{"compound": "a-SiO2 (free OH areal density 1.4 nm⁻²)", "system": "recoil ejection of Si(OH) from the surface, recoil group: whole Si(OH), direction: outward normal, Si-O bonds to surface: 3, depth of group's Si below highest atom: 1.05 Å, cell: 1.45 nm², temperature: 0 K", "method": "r²SCAN", "remark": "a learned potential made the glass", "mean length of its Si-O bonds to the surface (before the kick) [Å]": 1.65, "Si-O bond length within the group (before the kick) [Å]": 1.62, "O-H bond length within the group (before the kick) [Å]": 0.96, "total Bader charge of the group (before the kick) [e]": 2.42, "Bader charge of the kicked Si (before the kick) [e]": 3.21, "mean Bader charge of the O bonded to it (before the kick) [e]": -1.62}